DFT results

We ran r2SCAN+rVV10, against HSE06's band edges on a hydrogen interstitial (Hᵢ) in orthorhombic LiTlBa₂Te₃ (Cmce) and found that its formation energy of H_i⁺ at the VBM is 0.92 eV. We ran the study of a defect (r2SCAN+rVV10, against HSE06's band edges) on a hydrogen interstitial (Hᵢ) in trigonal Cs₃CaSn₂Br₉ (P3̄c1) and found that its formation energy of H_i⁺ at the VBM is 1.07 eV and its ΔE_f of the defect at midgap under optimal growth conditions for its formation is 1.25 eV. When interstitial H in Mg2Sb4SiI8 (P3m1) is calculated with r2SCAN+rVV10, against HSE06's band edges, the formation energy of H_i⁺ at the VBM is 1.35 eV. We ran r2SCAN+rVV10, against HSE06's band edges on a hydrogen interstitial (Hᵢ) in tetragonal AgIn₃As₂S₂ (P4̄m2) and found that its formation energy of H_i⁺ at the VBM is 0.56 eV.